Simulation summary

dithallium tritelluride (C2/m), Se replacing Te (4-fold site), substituted fraction x = 1/18 by DFT-PBEsol (remark: doubtful) -> substitution energy 0.10 eV
L11 PtCu (R-3m), Mo replacing Pt, substituted fraction x = 1/16 by HISS -> density of states within about 0.4 eV of the Fermi energy 0.334 states/eV per atom
ScTaGa (P4/nmm) by rev-vdW-DF2 -> density of states within about 0.2 eV of the Fermi energy 0.556 states/eV per atom
Ba4GeTeBr2 (P2/m) by SG4 -> volume 39.1 Å^3/atom
Rb5H3Cl2 (C2/m), (100) surface plane, 12.5 Å thick layer by DFT-HSE06 -> E_vac − E_VBM 4.16 eV
Zr4IrPt7Ag4 (C2), distant dopant pair by DFT-HSE06 -> density of states within about 0.4 eV of the Fermi energy 0.312 states/eV per atom
HfSn3S3Se5 (P3m1), neutral antisite Se on the Sn sublattice (site 3 of 3), supercell of 36 atoms by rVV10 -> mean outward relaxation of the nearest neighbours around the defect -0.008 angstrom, max. displacement of host atoms 0.096 angstrom
MgBiO3 (R-3), (11-20) surface plane, 5.6 Å thick layer by DFT-r2SCAN -> E_vac − E_VBM 6.66 eV
Mg3Zn3S5Se (Cm) by DFT-PBEsol -> volume 21.4 Å^3/atom
B-tantalum pentoxide, (110) surface plane, 9.1 Å thick layer by WC (remark: doubtful: it includes the strain energy of another functional's geometry) -> γ_surf 1.03 J/m2
MnAu3, (100)-oriented film, roughly 8 Å in thickness, outermost Au sites occupied by Pd by DFT-HSE06 -> workfunction 4.46 eV
LaAuS2 (C2/m), (010) surface plane, 9.2 Å thick layer by DFT-HSE06 -> E_vac − E_VBM 5.80 eV
CoAg (P-3m1), Ni replacing Co (3-fold site), 25% Ni doping by DFT-PBEsol -> density of states within about 0.4 eV of the Fermi energy 1.028 states/eV per atom, spin polarization P close to the Fermi level -69.05 %, cell spin magnetic moment 5.875 μ_B, highest spin moment of any atom 1.831 μ_B
copper(I) tetracyanoborate (P-43m), Mo replacing Cu, substituted fraction x = 1/4 by DFT-r2SCAN -> cell spin magnetic moment 1 μ_B, highest spin moment of any atom 0.236 μ_B
In7As5Sb2 (Immm), neutral vacancy on the Sb sublattice, supercell of 28 atoms by DFT-r2SCAN -> density of states within about 0.4 eV of the Fermi energy 0.389 states/eV per atom
ordered BeSe0.5Te0.5 (I-42d) by DFT-HSE06 -> calculated max. energy gap near EF 2.966 eV, calculated E_gap (HOMO-LUMO) 2.966 eV
SrVZnF6 (P312) by DFT-PBEsol -> E_f -2.86 eV/atom
Sc6RuP2 (P31m), Ti replacing Sc (11-fold site), substituted fraction x = 1/18 by r²SCAN+SOC (remark: doubtful: it includes the strain energy of another functional's geometry) -> substitution energy 0.55 eV
orthorhombic ZnSiN2 (Pna21), Fe substituting for Si, 1 in 8 by optB88-vdW (remark: doubtful: it includes the strain energy of another functional's geometry) -> substitution energy 4.62 eV
CdZnO2 (I-42d), neutral Zn vacancy, 32-atom cell, from the pure elements by DFT-PBEsol -> formation energy 5.84 eV
HfZrTiPtAu2Al3 (Pm) by DFT (LDA) -> density of states within about 0.4 eV of the Fermi energy 0.513 states/eV per atom
Hf2NbVN4 (Cm), (010) surface plane, 7.8 Å thick layer by DFT-PBEsol -> density of states within about 0.2 eV of the Fermi energy 0.474 states/eV per atom
ordered RbAuSe0.5Te0.5 (Amm2), (010) surface plane, 7.0 Å thick layer by DFT-HSE06 (remark: doubtful: the cells may differ in a second way, such as a distortion that only some of them made, so their differences needn't come from the stated change) -> calculated band-gap energy 2.60 eV
Mg2FeGa3 (P63/mmc) by HSE03 -> calculated band-gap energy 0.00 eV